formula & case & method & remark & stable charge state across the 4H-SiC band gap [e] \\
\hline
C dangling bond (backed by three Si) with added H near the interface of nitrided SiO2 on the polar faces of 4H-SiC & 1.0 Å into the 4H-SiC from interface 2, the C face, (000-1), of 4H-SiC against nitrided SiO2 & HISS & one site in one model; shallow levels aren't counted; a lower structure may be missing & 0.00 \\